ordered Ba0.25Sr0.75Mg (Im-3m, No. 229); r2SCAN; volume: 38.1 Å³/atom
Y3CuSnS7 (P63), +2% biaxial strain in the (0001) plane; PBEsol; volume: 20.5 Å³/atom
Ge3H12GaN (R3m, No. 160); HSE06+D3 (remark: without LO-TO splitting); highest zone-center phonon frequency: 2200 cm-1
CuPN2 (I-42d, No. 122), +2.4% strain along [001], no Poisson relaxation; HSE06+BSE; refractive index at 589 nm with excitons: 2.422